Simulation summary

| compound | symmetry | functional | remark | mean AM spin splitting at the HSE06 level [eV] |
|---|---|---|---|---|
| CuBeO2 | P42/mmc | HSE | - | 0.253 |
| tetragonal ZnCu2O3 | I-4m2, No. 119 | a test of r2SCAN+U's magnetic order (no splitting calculated) | not an altermagnet | 0.000 |
| monoclinic MnCo3F12 | C2/c, No. 15 | a study of an altermagnet's splitting in HSE06 (with r2SCAN+U's k-mesh correction) | from a coarse k-mesh | 0.160 |
| In2VO5 | Pna21 | a test of r2SCAN+U's magnetic order (no splitting calculated) | not an altermagnet, but too close in energy to one to be ranked | 0.000 |